Simulation summary

r2SCAN+rVV10 predicts that a 4-atom Fe cluster on bare AlN(10-10) (lowest heaped or upright form) has a shortest Fe-Fe distance within the cluster of 2.31 Å, a shortest distance to a surface N atom of 1.94 Å, a net Bader charge on the cluster of -0.02 e, a net Hirshfeld spin moment on the cluster of 12.1 μB and an adhesion energy against the free cluster frozen in this shape (positive if bound) of 5.43 eV.
ωB97M-V/SMD//B3LYP-D4 with no outer waters predicts that the aqueous conversion of [Ru(C6H4O2)3]³⁻ (octahedral, doublet, ligand bound by 6 phenolic O) to [Ru(C6H4O2)2(C6H5O2)(OH)]³⁻ (octahedral, doublet, ligand bound by 5 phenolic O, protonated at phenolic O) (balanced by liquid water; ligand, in any protonation state: catecholate) (remark: not checked against measurements) has a standard Gibbs energy change at 25 °C of 13.3 kJ/mol.
r2SCAN with HSE06 band edges predicts that a palladium dopant on an indium site (Pd_In) in ordered In₀.₅Al₀.₅P (P4̄m2, #115) (optimal growth conditions for doping, Pd at -0.79 eV and In at -0.4 eV on a chemical-potential scale where the pure elements are 0) (remark: not checked against measurements) has a formation energy with Fermi level at valence band top (charge +2) of 2.00 eV, a formation energy with Fermi level at valence band top (charge +1) of 1.94 eV, a formation energy with Fermi level at valence band top (charge 0) of 2.37 eV, a formation energy with Fermi level at valence band top (charge -1) of 3.35 eV, a formation energy with Fermi level at valence band top (charge -2) of 4.96 eV and a formation energy with Fermi level in mid gap of 2.22 eV.
rev-vdW-DF2 predicts that the elementary step CH₃CH₂I* → CH₂CH₂I* + H* on the Ir(111) surface precovered by 2.5 Me-amd nm⁻² (1.61 nm² cell, Me-amd: N,N'-dimethylacetamidinate) (remark: this method missed its lab check on clean surfaces' barriers) has an activation barrier from the adsorbed reactant of 0.81 eV, a reverse activation barrier from the separately adsorbed products of 0.95 eV and an energy of the transition state relative to the gas-phase reactant of 0.06 eV.
r2SCAN on HSE06 geometries gives a niobium dopant on a hafnium site adjacent to fluorine at an interstitial site (Nb_Hf–Fᵢ) in m-hafnium oxide (charge -2, spin 1, about C1 symmetry, nucleus: O with 2 Hf at 2.00 to 2.01 Å and 1 Nb at 2.09 Å, 2.09 Å from the atom with the most spin) (remark: in a test radical the isotropic part was over 25% off the all-electron value) an isotropic ¹⁷O hyperfine coupling a of -0.17 MHz and an axial ¹⁷O hyperfine coupling b (A∥ = a + 2b) of 1.18 MHz.
rev-vdW-DF2 predicts that the band of the Si-O stretch of O bonded to Mo and Si (mixed with the Mo-O stretch of O bonded to Mo and Si; one mode per cell) at the reacting site after the step O-MoCl3(OH)* + H2O → O-MoCl2(OH)2* + HCl (earlier: MoCl5 binds at O-H and loses Cl as HCl, then H2O replaces the grafted group's Cl with OH, releasing HCl) on α-cristobalite SiO₂(101) surface with 4.9 single silanol groups per nm² (slab model with a cell area of 1.6 nm²) (remark: not checked against measurements; the product may have lower forms) has an infrared intensity (per cell, field normal to the surface) of 380 km/mol.
harmonic transition-state theory on r2SCAN+rVV10//rev-vdW-DF2 predicts that the reaction Al(C2H5)3Cl* + NiCl* → Al(C2H5)2Cl* + Ni(C2H5)Cl* on Al-terminated Ni2Al3(10-11) (remark: the same calculation in rev-vdW-DF2 missed its lab check on barriers) has a log10 of the forward rate constant in s⁻¹ (200 °C, per site at unit coverages) of 0.3, a log10 of the forward rate constant in s⁻¹ (300 °C, per site at unit coverages) of 2.4, a log10 of the forward rate constant in s⁻¹ (400 °C, per site at unit coverages) of 3.8 and a log10 of the backward rate constant in s⁻¹ (300 °C, per site at unit coverages) of -1.8.
r2SCAN molecular dynamics gives the recoil ejection of Cl from the surface of initially bare cubic TaN(100), then modified (added Cl: 5.2 per nm²) (kick along the outward normal to the Cl atom, which has 1 Cl-Ta bond to the surface and is outermost, 0.77 nm² cell at 0 K, one trajectory after a recoil of 4.47 eV) a magnetic moment within the Cl's atomic spheres (at 10.61 fs) of 0.00 μB, a magnetic moment within the Cl's atomic spheres (at 23.85 fs) of 0.01 μB, a magnetic moment within the Cl's atomic spheres (at 40.07 fs) of 0.12 μB, a magnetic moment within the Cl's atomic spheres (at 59.72 fs) of 0.26 μB and a magnetic moment within the Cl's atomic spheres (at 82.17 fs) of 0.36 μB.
HSE06 predicts that As on O's site in Dy2O3 (Ia-3) has a distance from the As atom to its nearest neighbour, O (charge +7) of 1.71 Å and a displacement of the As atom from the lattice site (charge +7) of 2.25 Å.
r2SCAN+rVV10 gives a gain peak (mostly the umbrella of CH3 bonded to Si) in the infrared difference spectrum (after less before, reacting groups only, field normal to the surface, 20 cm-1 line width) of the step SiMe3(NMe2) → SiMe3* + NMe2* on pristine Mo(110) (slab model with a cell area of 1.1 nm²) (remark: such values missed their lab check in r2SCAN+rVV10; the product may have lower forms) a harmonic wavenumber of 1232 cm-1.
r2SCAN-D4//ωB97X-D3(BJ) gives gaseous Co(NH2)(iPr-amd) (name: amido(N,N'-diisopropylacetamidinato)cobalt) (remark: not checked against measurements) a vertical electron affinity of 0.36 eV, an adiabatic electron affinity of 0.55 eV and an anion vertical detachment energy of 1.09 eV.
r2SCAN+rVV10 gives the band of the bend of OH bonded to two Al (the higher in wavenumber of 2 such; 5 modes per cell) at the reacting site before the step O-H* + RuCp2 → O-Ru(C5H5)* + CpH on hydroxylated α-Al₂O₃(0001) surface with 15.3 bridging OH groups per nm² (slab model with a cell area of 1.4 nm²) (remark: not checked against measurements) an infrared intensity (per cell, field normal to the surface) of 60 km/mol.
r2SCAN with half a core hole predicts that the mean spectrum of 64 random O atoms in amorphous In-Ga-Zn oxide (In:Ga:Zn = 1:3:2) (defect-free, 1 eV broadening, energy scale calibrated to ZnO's measured peak) (remark: such values missed their lab check; a learned potential made the glass) has an onset of the O K-edge absorption (where the cross-section reaches 0.25 Mb) of 532.32 eV, a centroid of the O K-edge absorption (over 528 to 548 eV) of 539.06 eV and a peak energy of the O K-edge absorption (the only peak) of 537.6 eV.
DD-PBE0 on HSE06 geometries predicts that Al on Zr's site next to interstitial H in HfZrO4 (Pc) (polar orthorhombic phase, Hf and Zr in alternate (001) planes, charge -1, spin 1/2, about C1 symmetry, nucleus: Zr with 7 O at 2.06 to 2.28 Å, 3.47 Å from the atom with the most spin) (remark: hardly checked against measurements for such a metal; this charge is never the stable one; much of the isotropic part may be the PAW potential's error; the isotropic part is numerically unsure by about 3 MHz; the orbital term is left out, and may be large; the isotropic part lacks core polarization) has an isotropic ⁹¹Zr hyperfine coupling a of 12.6 MHz.
rev-vdW-DF2 gives the elementary step TaI₅* → TaI₄* + I* on TaSi₂(101̄2) (Si termination) with N(CH₃)₂ pre-adsorbed at 3.9 per nm² (periodic surface cell of 1.53 square nanometres) (remark: the surface itself rearranges) a Ta-I distance in the transition state (breaking bond) of 3.15 Å, a magnitude of the transition state's imaginary frequency (rigid slab) of 43 cm-1, a net Bader charge on the adsorbate in the transition state of -0.51 e and a zero-point correction to the forward barrier of -0.01 eV.
r²SCAN predicts that an O atom (bonded to 3 In and 1 Ga; 3.54 Å from the defect) at an O vacancy holding one H (charge +1; as H on metal; the missing O was bonded to 3 In and 1 Ga; nearest metals In at 2.1 Å, In at 2.3 Å, In at 2.3 Å, Ga at 2.4 Å and Ga at 3.7 Å) in amorphous In-Ga-Zn oxide (In:Ga:Zn = 3:2:1) (remark: not checked against measurements; a learned potential made the glass; without the cell's charged background, about 0.2 eV higher per unit of positive charge; with the core hole its sign may differ) has an initial-state O 1s binding-energy shift (relative to its element's mean in the defect-free film) of 0.42 eV and an initial-state O 1s binding-energy shift (relative to the same atom without the defect) of 0.05 eV.